Relaxed structures from a DFT study of a vacancy of Si next to interstitial H in SiGe (F-43m)

They can include metastable forms and reference structures, such as a clean host or a free molecule. Learned potentials proposed many of the starting structures, and made any amorphous part.

A periodic cell (Ge108HSi107, charge +1), relaxed in HSE06:
216
Lattice="-0.0001 0 -16.6403 16.6402 0 0.0001 0 -16.6402 0" pbc="T T T"
Ge 2.788 -13.881 -16.627
Ge 13.881 -13.886 -16.621
Ge 0.041 -11.116 -16.603
Ge 5.542 -11.097 -16.634
Ge 2.773 -8.325 -16.637
Ge 2.775 -2.781 -16.638
Ge 0.004 -0.014 -16.631
Ge 5.556 -0.009 -16.637
Si 6.939 -15.257 -15.25
Si 9.71 -12.478 -15.263
Si 6.948 -9.714 -15.27
Si 12.482 -9.715 -15.26
Si 4.161 -6.937 -15.256
Si 9.714 -6.947 -15.272
Si 15.242 -6.94 -15.268
Si 1.385 -4.167 -15.253
Si 6.936 -4.162 -15.26
Si 12.478 -4.194 -15.288
Si 4.162 -1.391 -15.253
Si 9.71 -1.387 -15.26
Si 1.389 -15.262 -15.246
Si 12.484 -15.264 -15.244
Si 4.166 -12.486 -15.24
Si 15.263 -12.491 -15.239
Si 1.406 -9.712 -15.232
Si 15.252 -1.398 -15.247
Ge 0.004 -13.877 -13.853
Ge 5.556 -13.871 -13.859
Ge 11.096 -13.865 -13.872
Ge 8.326 -11.095 -13.872
Ge 13.867 -11.099 -13.868
Ge 5.554 -8.323 -13.878
Ge 11.096 -8.326 -13.875
Ge 16.631 -8.326 -13.876
Ge 2.772 -5.552 -13.868
Ge 8.325 -5.55 -13.881
Ge 13.863 -5.554 -13.876
Ge 0.001 -2.78 -13.864
Ge 5.548 -2.776 -13.869
Ge 11.095 -2.786 -13.887
Ge 2.777 -0.006 -13.862
Ge 8.326 -0.002 -13.865
Ge 13.869 -0.009 -13.858
Ge 2.784 -11.1 -13.848
Si 4.162 -15.254 -12.476
Si 15.252 -15.26 -12.47
Si 9.71 -15.248 -12.48
Si 1.387 -12.484 -12.468
Si 6.942 -12.478 -12.477
Si 12.479 -12.481 -12.48
Si 4.169 -9.708 -12.475
Si 9.707 -9.706 -12.485
Si 15.25 -9.71 -12.482
Si 1.376 -6.938 -12.488
Si 6.933 -6.933 -12.492
Si 12.475 -6.934 -12.488
Si 4.157 -4.161 -12.484
Si 9.704 -4.157 -12.493
Si 15.246 -4.165 -12.484
Si 1.385 -1.39 -12.477
Si 6.933 -1.385 -12.483
Si 12.475 -1.39 -12.478
Ge 11.095 -16.621 -11.081
Ge 2.776 -13.87 -11.086
Ge 8.328 -13.863 -11.086
Ge 13.862 -13.866 -11.089
Ge 5.554 -11.094 -11.089
Ge 11.092 -11.092 -11.096
Ge 16.631 -11.095 -11.09
Ge 2.762 -8.319 -11.098
Ge 8.315 -8.318 -11.105
Ge 13.86 -8.322 -11.101
Ge 5.545 -5.546 -11.102
Ge 11.088 -5.543 -11.106
Ge 16.636 -5.548 -11.096
Ge 2.773 -2.775 -11.093
Ge 8.32 -2.768 -11.099
Ge 13.867 -2.774 -11.093
Ge 0.001 -0.004 -11.087
Ge 5.548 0.001 -11.091
Si 1.385 -15.254 -9.701
Si 6.936 -15.248 -9.705
Si 12.478 -15.219 -9.673
Si 4.164 -12.479 -9.705
Si 9.713 -12.468 -9.694
Si 15.247 -12.484 -9.701
Si 1.379 -9.717 -9.702
Si 6.932 -9.696 -9.707
Si 12.473 -9.701 -9.71
Si 4.148 -6.931 -9.718
Si 9.689 -6.918 -9.726
Si 15.243 -6.94 -9.71
Si 1.378 -4.16 -9.708
Si 6.927 -4.152 -9.716
Si 12.464 -4.153 -9.714
Si 4.157 -1.384 -9.706
Si 9.704 -1.375 -9.71
Si 15.246 -1.384 -9.702
Ge 8.325 -16.626 -8.317
Ge 13.863 -16.631 -8.314
Ge 5.549 -13.865 -8.316
Ge 16.636 -13.866 -8.316
Ge 11.098 -13.804 -8.259
Ge 2.773 -11.096 -8.318
Ge 8.313 -11.091 -8.319
Ge 13.848 -11.096 -8.321
Ge 5.529 -8.316 -8.333
Ge 11.062 -8.317 -8.349
Ge 16.633 -8.307 -8.313
Ge 2.768 -5.542 -8.325
Ge 8.307 -5.538 -8.33
Ge 13.874 -5.533 -8.334
Ge 5.545 -2.766 -8.322
Ge 11.088 -2.761 -8.325
Ge 16.636 -2.771 -8.319
Ge 2.772 0.001 -8.316
Si 6.896 -6.911 -6.956
Si 12.413 -6.902 -6.965
Si 4.161 -15.251 -6.931
Si 9.714 -15.235 -6.921
Si 15.242 -15.239 -6.927
Si 1.389 -12.484 -6.934
Si 6.934 -12.472 -6.927
Si 15.246 -9.752 -6.921
Si 4.158 -9.706 -6.937
Si 9.677 -9.667 -6.932
Si 1.389 -6.938 -6.929
Si 15.243 -4.157 -6.928
Si 4.148 -4.149 -6.936
Si 9.689 -4.141 -6.949
Si 1.376 -1.379 -6.929
Si 6.933 -1.375 -6.935
Si 12.475 -1.38 -6.933
Si 12.475 -12.369 -6.823
Ge 13.927 -8.191 -5.676
Ge 8.266 -8.292 -5.575
Ge 16.633 -5.554 -5.56
Ge 5.529 -5.534 -5.551
Ge 11.062 -5.518 -5.551
Ge 5.554 -16.629 -5.545
Ge 11.096 -16.633 -5.541
Ge 16.631 -16.632 -5.541
Ge 2.773 -13.87 -5.542
Ge 8.342 -13.834 -5.543
Ge 13.865 -13.846 -5.525
Ge 0.013 -11.109 -5.524
Ge 5.54 -11.092 -5.545
Ge 2.777 -8.323 -5.544
Ge 2.762 -2.77 -5.548
Ge 8.315 -2.762 -5.549
Ge 13.86 -2.766 -5.545
Ge 11.085 -10.879 -5.433
Si 1.406 -15.275 -4.155
Si 6.948 -15.237 -4.154
Si 12.482 -15.248 -4.153
Si 4.16 -12.484 -4.158
Si 1.399 -9.712 -4.155
Si 6.925 -9.703 -4.164
Si 4.158 -6.93 -4.161
Si 9.677 -6.936 -4.201
Si 1.379 -4.165 -4.15
Si 6.932 -4.16 -4.171
Si 12.473 -4.157 -4.166
Si 4.169 -1.393 -4.159
Si 9.707 -1.382 -4.161
Si 15.25 -1.385 -4.158
Si 15.309 -12.531 -4.135
Si 9.735 -12.422 -4.139
Si 15.246 -6.946 -4.115
H 13.162 -10.264 -3.602
Ge 11.085 -8.433 -2.988
Ge 8.326 -16.636 -2.772
Ge 0.041 -13.905 -2.751
Ge 5.542 -13.873 -2.77
Ge 11.102 -13.852 -2.772
Ge 2.779 -11.102 -2.765
Ge 8.291 -11.102 -2.765
Ge 0.013 -8.343 -2.758
Ge 5.54 -8.322 -2.776
Ge 2.773 -5.549 -2.771
Ge 8.313 -5.548 -2.776
Ge 13.848 -5.546 -2.771
Ge 5.554 -2.779 -2.773
Ge 11.092 -2.771 -2.775
Ge 16.631 -2.777 -2.772
Ge 2.784 -0.019 -2.767
Ge 13.867 0.001 -2.768
Ge 13.987 -11.177 -2.69
Si 12.475 -7.044 -1.498
Si 4.166 -15.267 -1.382
Si 15.263 -15.268 -1.376
Si 9.71 -15.245 -1.389
Si 1.407 -12.495 -1.372
Si 6.918 -12.491 -1.377
Si 12.499 -12.503 -1.364
Si 4.16 -9.709 -1.383
Si 9.735 -9.729 -1.445
Si 1.389 -6.933 -1.383
Si 6.934 -6.94 -1.395
Si 4.164 -4.163 -1.388
Si 9.713 -4.174 -1.4
Si 15.248 -4.166 -1.384
Si 1.387 -1.399 -1.383
Si 6.942 -1.391 -1.389
Si 12.479 -1.387 -1.387
Si 15.309 -9.732 -1.337
Ge 11.098 -5.608 -0.063
Ge 11.096 -16.636 -0.003
Ge 8.32 -13.868 0
Ge 11.102 -11.095 -0.015
Ge 8.342 -8.324 -0.033
Ge 13.865 -8.342 -0.022
Ge 5.549 -5.551 -0.002
Ge 16.636 -5.552 -0.001
Ge 8.328 -2.781 -0.004
Ge 13.863 -2.778 -0.001

A periodic cell (Ge108HSi107, charge -1, net moment 2 μB), relaxed in HSE06:
216
Lattice="-0.0001 0 -16.6403 16.6402 0 0.0001 0 -16.6402 0" pbc="T T T"
Ge 2.783 -13.871 -16.637
Ge 13.875 -13.89 -16.617
Ge 0.024 -11.101 -16.617
Ge 0.004 -0.009 -16.637
Si 1.39 -15.256 -15.252
Si 6.939 -15.251 -15.257
Si 4.168 -12.478 -15.252
Si 9.712 -12.47 -15.266
Si 6.947 -9.703 -15.27
Si 12.483 -9.709 -15.264
Si 4.159 -6.935 -15.261
Si 9.712 -6.938 -15.27
Si 15.244 -6.938 -15.266
Si 1.385 -4.165 -15.257
Si 6.936 -4.161 -15.26
Si 12.477 -4.173 -15.27
Si 4.162 -1.388 -15.256
Si 9.709 -1.385 -15.261
Si 15.253 -1.394 -15.252
Si 12.482 -15.267 -15.241
Si 15.259 -12.485 -15.245
Si 1.401 -9.708 -15.241
Ge 8.324 -16.638 -13.869
Ge 0.004 -13.871 -13.859
Ge 5.553 -13.866 -13.866
Ge 11.095 -13.86 -13.872
Ge 2.783 -11.095 -13.858
Ge 8.323 -11.091 -13.872
Ge 13.866 -11.092 -13.869
Ge 5.55 -8.322 -13.877
Ge 11.095 -8.321 -13.875
Ge 16.634 -8.32 -13.872
Ge 2.772 -5.55 -13.869
Ge 8.324 -5.55 -13.877
Ge 13.865 -5.549 -13.872
Ge 0 -2.779 -13.866
Ge 5.549 -2.775 -13.87
Ge 11.096 -2.776 -13.877
Ge 2.776 -0.002 -13.865
Ge 13.869 -0.009 -13.858
Si 4.162 -15.252 -12.479
Si 15.253 -15.255 -12.473
Si 9.709 -15.247 -12.482
Si 1.389 -12.478 -12.474
Si 6.939 -12.476 -12.48
Si 12.479 -12.477 -12.479
Si 4.165 -9.704 -12.477
Si 9.709 -9.705 -12.483
Si 15.251 -9.705 -12.479
Si 1.381 -6.935 -12.482
Si 6.932 -6.932 -12.489
Si 12.479 -6.934 -12.483
Si 4.158 -4.16 -12.483
Si 9.706 -4.158 -12.489
Si 15.25 -4.164 -12.479
Si 1.385 -1.388 -12.479
Si 6.934 -1.384 -12.483
Si 12.478 -1.391 -12.477
Ge 5.549 -16.638 -11.093
Ge 11.096 -16.63 -11.091
Ge 2.776 -13.866 -11.089
Ge 8.326 -13.86 -11.089
Ge 13.866 -13.863 -11.089
Ge 5.55 -11.09 -11.092
Ge 11.095 -11.087 -11.09
Ge 16.637 -11.092 -11.09
Ge 2.764 -8.322 -11.091
Ge 8.318 -8.317 -11.099
Ge 13.862 -8.321 -11.09
Ge 16.635 -5.552 -11.089
Ge 5.544 -5.547 -11.097
Ge 11.091 -5.543 -11.099
Ge 2.772 -2.775 -11.093
Ge 8.321 -2.77 -11.097
Ge 13.864 -2.776 -11.091
Ge 0 -0.002 -11.088
Si 1.385 -15.251 -9.702
Si 6.936 -15.248 -9.706
Si 12.477 -15.238 -9.694
Si 4.162 -12.476 -9.703
Si 9.711 -12.472 -9.697
Si 15.246 -12.472 -9.7
Si 1.372 -9.703 -9.694
Si 6.935 -9.703 -9.707
Si 12.475 -9.701 -9.696
Si 4.153 -6.932 -9.709
Si 9.703 -6.929 -9.714
Si 15.246 -6.937 -9.697
Si 1.382 -4.161 -9.706
Si 6.931 -4.157 -9.711
Si 12.477 -4.161 -9.706
Si 4.158 -1.384 -9.707
Si 9.706 -1.379 -9.709
Si 15.25 -1.388 -9.703
Ge 2.772 -16.638 -8.317
Ge 8.324 -16.63 -8.317
Ge 13.865 -16.635 -8.318
Ge 5.552 -13.86 -8.315
Ge 16.636 -13.861 -8.318
Ge 11.105 -13.835 -8.292
Ge 2.769 -11.091 -8.318
Ge 8.326 -11.08 -8.315
Ge 13.862 -11.089 -8.304
Ge 5.542 -8.317 -8.324
Ge 11.081 -8.307 -8.32
Ge 16.609 -8.331 -8.292
Ge 13.854 -5.553 -8.315
Ge 2.764 -5.55 -8.317
Ge 8.316 -5.542 -8.325
Ge 5.545 -2.77 -8.32
Ge 11.091 -2.768 -8.324
Ge 16.635 -2.778 -8.315
Si 4.159 -15.247 -6.933
Si 9.712 -15.238 -6.929
Si 15.244 -15.242 -6.929
Si 1.376 -12.47 -6.93
Si 6.944 -12.472 -6.93
Si 12.454 -12.408 -6.877
Si 4.158 -9.705 -6.933
Si 9.721 -9.706 -6.92
Si 15.183 -9.681 -6.878
Si 1.372 -6.938 -6.93
Si 6.927 -6.929 -6.939
Si 12.48 -6.947 -6.92
Si 4.153 -4.158 -6.935
Si 9.703 -4.153 -6.938
Si 15.246 -4.17 -6.93
Si 1.381 -1.385 -6.932
Si 6.932 -1.379 -6.935
Si 12.479 -1.384 -6.933
Ge 8.321 -8.307 -5.561
Ge 5.542 -5.543 -5.551
Ge 11.081 -5.547 -5.56
Ge 8.318 -2.768 -5.551
Ge 5.55 -16.63 -5.546
Ge 11.096 -16.633 -5.546
Ge 16.635 -16.635 -5.547
Ge 2.769 -13.86 -5.547
Ge 8.349 -13.835 -5.536
Ge 13.857 -13.845 -5.547
Ge 5.551 -11.087 -5.546
Ge 16.62 -11.083 -5.546
Ge 2.767 -8.321 -5.546
Ge 16.61 -5.575 -5.536
Ge 2.764 -2.776 -5.546
Ge 13.862 -2.777 -5.546
Ge 11.193 -10.899 -5.448
Ge 13.675 -8.418 -5.449
Si 1.401 -15.267 -4.159
Si 6.947 -15.238 -4.164
Si 12.483 -15.244 -4.159
Si 4.162 -12.477 -4.162
Si 15.287 -12.513 -4.15
Si 9.763 -12.408 -4.187
Si 1.378 -9.708 -4.159
Si 6.946 -9.701 -4.166
Si 15.183 -6.989 -4.186
Si 4.159 -6.934 -4.163
Si 9.721 -6.947 -4.161
Si 1.372 -4.173 -4.164
Si 6.935 -4.161 -4.165
Si 12.475 -4.171 -4.166
Si 4.165 -1.391 -4.163
Si 9.709 -1.384 -4.163
Si 15.251 -1.388 -4.162
H 13.071 -10.3 -3.568
Ge 11.193 -8.419 -2.968
Ge 8.323 -16.635 -2.776
Ge 0.024 -13.891 -2.766
Ge 5.552 -13.863 -2.775
Ge 11.095 -13.845 -2.785
Ge 2.773 -11.092 -2.775
Ge 8.337 -11.088 -2.779
Ge 5.551 -8.321 -2.78
Ge 16.62 -8.321 -2.784
Ge 8.326 -5.552 -2.787
Ge 13.863 -5.563 -2.778
Ge 2.769 -5.549 -2.776
Ge 5.55 -2.776 -2.777
Ge 11.095 -2.777 -2.78
Ge 16.637 -2.778 -2.775
Ge 2.784 -0.009 -2.772
Ge 13.866 0.001 -2.775
Ge 13.958 -11.183 -2.684
Si 9.764 -9.68 -1.459
Si 12.454 -6.99 -1.459
Si 4.168 -15.255 -1.389
Si 15.26 -15.263 -1.382
Si 9.712 -15.242 -1.398
Si 1.397 -12.485 -1.382
Si 6.942 -12.471 -1.396
Si 12.492 -12.512 -1.355
Si 4.162 -9.705 -1.391
Si 15.287 -9.717 -1.355
Si 1.376 -6.938 -1.398
Si 6.944 -6.937 -1.395
Si 4.162 -4.164 -1.391
Si 9.711 -4.17 -1.395
Si 15.246 -4.167 -1.396
Si 1.389 -1.394 -1.389
Si 6.939 -1.388 -1.391
Si 12.479 -1.388 -1.39
Ge 11.095 -16.635 -0.007
Ge 8.323 -13.861 -0.006
Ge 5.552 -11.092 -0.005
Ge 11.095 -11.082 -0.022
Ge 2.769 -8.32 -0.007
Ge 8.349 -8.331 -0.032
Ge 13.857 -8.321 -0.022
Ge 5.552 -5.552 -0.007
Ge 11.106 -5.575 -0.032
Ge 16.636 -5.549 -0.006
Ge 2.776 -2.779 -0.001
Ge 8.326 -2.778 -0.007
Ge 13.866 -2.778 -0.004
Ge 5.553 -0.002 -0.001

A periodic cell (Ge108HSi107, charge -1, net moment 2 μB), relaxed in HSE06:
216
Lattice="-0.0001 0 -16.6403 16.6402 0 0.0001 0 -16.6402 0" pbc="T T T"
Ge 16.637 -11.098 -16.638
Ge 13.863 -8.324 -16.637
Ge 11.089 -5.549 -16.638
Si 1.384 -15.268 -15.268
Si 6.931 -15.255 -15.26
Si 12.482 -15.258 -15.256
Si 4.156 -12.478 -15.259
Si 9.705 -12.482 -15.255
Si 15.253 -12.487 -15.253
Si 1.383 -9.705 -15.256
Si 6.928 -9.705 -15.256
Si 12.477 -9.709 -15.251
Si 4.153 -6.929 -15.265
Si 9.699 -6.934 -15.253
Si 1.382 -4.165 -15.266
Si 6.918 -4.163 -15.268
Si 12.482 -4.163 -15.256
Si 4.152 -1.394 -15.262
Si 9.709 -1.39 -15.259
Si 15.258 -1.394 -15.265
Si 15.25 -6.937 -15.248
Ge 0.002 -13.876 -13.871
Ge 5.547 -13.864 -13.874
Ge 11.095 -13.868 -13.87
Ge 2.771 -11.09 -13.871
Ge 8.318 -11.091 -13.87
Ge 13.868 -11.096 -13.865
Ge 5.541 -8.314 -13.873
Ge 11.091 -8.319 -13.865
Ge 16.637 -8.323 -13.863
Ge 2.768 -5.545 -13.872
Ge 8.311 -5.544 -13.871
Ge 13.864 -5.549 -13.863
Ge 0.002 -2.778 -13.872
Ge 5.543 -2.774 -13.873
Ge 11.097 -2.776 -13.871
Ge 2.772 -0.003 -13.873
Ge 8.323 0 -13.874
Ge 13.873 -0.006 -13.873
Si 4.159 -15.251 -12.489
Si 9.709 -15.255 -12.483
Si 15.256 -15.259 -12.48
Si 1.385 -12.475 -12.485
Si 6.932 -12.478 -12.483
Si 12.481 -12.482 -12.479
Si 4.156 -9.702 -12.483
Si 9.705 -9.706 -12.479
Si 15.253 -9.708 -12.473
Si 1.385 -6.932 -12.479
Si 6.927 -6.931 -12.48
Si 12.479 -6.934 -12.474
Si 4.157 -4.161 -12.483
Si 9.711 -4.162 -12.485
Si 15.255 -4.161 -12.479
Si 1.386 -1.389 -12.483
Si 6.936 -1.387 -12.489
Si 12.485 -1.39 -12.483
Ge 5.551 -16.636 -11.104
Ge 2.775 -13.857 -11.104
Ge 8.323 -13.864 -11.097
Ge 13.871 -13.868 -11.093
Ge 0.002 -11.09 -11.085
Ge 5.547 -11.087 -11.097
Ge 11.095 -11.091 -11.092
Ge 2.771 -8.317 -11.09
Ge 8.319 -8.316 -11.093
Ge 13.871 -8.316 -11.085
Ge 0.002 -5.545 -11.087
Ge 5.541 -5.546 -11.09
Ge 11.097 -5.544 -11.085
Ge 2.773 -2.774 -11.094
Ge 8.33 -2.771 -11.104
Ge 13.87 -2.775 -11.09
Ge 0.001 -0.006 -11.09
Ge 11.1 0 -11.097
Si 6.936 -15.25 -9.71
Si 12.486 -15.255 -9.705
Si 1.388 -15.24 -9.721
Si 4.159 -12.472 -9.71
Si 9.709 -12.478 -9.706
Si 15.256 -12.481 -9.701
Si 1.384 -9.693 -9.692
Si 6.931 -9.701 -9.705
Si 12.482 -9.705 -9.702
Si 4.15 -6.928 -9.696
Si 9.706 -6.931 -9.701
Si 15.258 -6.928 -9.692
Si 1.389 -4.157 -9.699
Si 6.947 -4.158 -9.721
Si 12.494 -4.163 -9.692
Si 4.166 -1.381 -9.717
Si 9.715 -1.387 -9.71
Si 15.259 -1.396 -9.696
Ge 2.781 -16.616 -8.345
Ge 8.33 -16.635 -8.325
Ge 0.001 -13.871 -8.315
Ge 5.551 -13.857 -8.325
Ge 11.1 -13.864 -8.321
Ge 2.772 -11.088 -8.317
Ge 8.323 -11.087 -8.321
Ge 13.873 -11.088 -8.315
Ge 0.012 -8.291 -8.29
Ge 5.542 -8.317 -8.316
Ge 11.099 -8.314 -8.315
Ge 2.763 -5.545 -8.3
Ge 8.316 -5.546 -8.315
Ge 13.896 -5.535 -8.29
Ge 0.001 -2.783 -8.3
Ge 5.571 -2.765 -8.345
Ge 11.099 -2.774 -8.317
Ge 13.87 -0.005 -8.316
Si 4.194 -4.149 -6.968
Si 1.398 -1.354 -6.967
Si 9.715 -15.251 -6.933
Si 15.259 -15.265 -6.924
Si 4.166 -15.243 -6.94
Si 1.386 -12.478 -6.931
Si 6.936 -12.472 -6.933
Si 12.485 -12.478 -6.93
Si 4.152 -9.698 -6.926
Si 9.709 -9.702 -6.93
Si 15.258 -9.696 -6.927
Si 1.361 -6.876 -6.863
Si 6.922 -6.928 -6.924
Si 12.491 -6.929 -6.927
Si 9.709 -4.161 -6.931
Si 15.31 -4.186 -6.863
Si 6.944 -1.38 -6.94
Si 12.488 -1.394 -6.926
Ge 5.571 -16.616 -5.555
Ge 2.864 -2.684 -5.637
Ge 2.773 -13.867 -5.547
Ge 8.33 -13.857 -5.549
Ge 13.87 -13.871 -5.545
Ge 0.002 -11.089 -5.542
Ge 5.543 -11.088 -5.546
Ge 11.097 -11.09 -5.545
Ge 2.769 -8.303 -5.543
Ge 8.316 -8.317 -5.545
Ge 13.873 -8.314 -5.535
Ge 5.526 -5.545 -5.538
Ge 11.098 -5.545 -5.542
Ge 8.32 -2.773 -5.547
Ge 13.884 -2.777 -5.543
Ge 0.001 -0.021 -5.537
Ge 11.099 -0.003 -5.546
Ge 0.099 -5.447 -5.354
H 1.978 -3.567 -4.753
Si 1.389 -15.262 -4.163
Si 12.494 -15.268 -4.158
Si 6.947 -15.239 -4.162
Si 4.157 -12.478 -4.16
Si 9.711 -12.475 -4.158
Si 15.255 -12.482 -4.159
Si 1.382 -9.694 -4.156
Si 6.918 -9.693 -4.158
Si 12.482 -9.705 -4.157
Si 9.705 -6.932 -4.159
Si 15.268 -6.919 -4.16
Si 6.925 -4.157 -4.163
Si 12.492 -4.165 -4.156
Si 4.193 -1.353 -4.172
Si 9.709 -1.389 -4.16
Si 4.089 -6.876 -4.135
Si 15.31 -1.457 -4.135
Ge 2.58 -5.447 -2.873
Ge 0.099 -2.967 -2.874
Ge 0.002 -13.873 -2.776
Ge 5.541 -13.871 -2.775
Ge 11.097 -13.876 -2.776
Ge 2.768 -11.089 -2.776
Ge 8.311 -11.09 -2.776
Ge 13.864 -11.098 -2.771
Ge 5.515 -8.29 -2.786
Ge 11.089 -8.323 -2.771
Ge 16.628 -8.319 -2.761
Ge 13.868 -5.559 -2.761
Ge 8.314 -5.545 -2.776
Ge 5.526 -2.783 -2.775
Ge 11.098 -2.778 -2.776
Ge 2.763 -0.021 -2.775
Ge 8.316 -0.006 -2.775
Ge 13.896 -0.031 -2.786
Si 4.15 -15.265 -1.392
Si 9.706 -15.259 -1.389
Si 15.258 -15.268 -1.392
Si 1.385 -12.482 -1.389
Si 6.927 -12.481 -1.389
Si 12.479 -12.487 -1.387
Si 4.153 -9.696 -1.392
Si 9.699 -9.708 -1.387
Si 15.25 -9.713 -1.383
Si 1.387 -6.919 -1.401
Si 6.918 -6.928 -1.392
Si 12.474 -6.937 -1.383
Si 4.089 -4.185 -1.444
Si 9.705 -4.161 -1.389
Si 15.268 -4.16 -1.402
Si 1.361 -1.458 -1.444
Si 6.922 -1.396 -1.392
Si 12.491 -1.394 -1.392
Ge 2.772 -13.871 -0.004
Ge 8.319 -13.868 -0.005
Ge 13.871 -13.876 -0.004
Ge 5.541 -11.088 -0.007
Ge 11.091 -11.096 -0.001
Ge 2.761 -8.314 -0.007
Ge 8.311 -8.316 -0.004
Ge 16.627 -5.559 -0.001
Ge 5.516 -5.535 -0.03
Ge 2.769 -2.777 -0.018
Ge 8.316 -2.775 -0.004
Ge 13.873 -2.786 -0.007
Ge 0.012 -0.031 -0.03
Ge 5.542 -0.005 -0.003
Ge 11.099 -0.006 -0.007
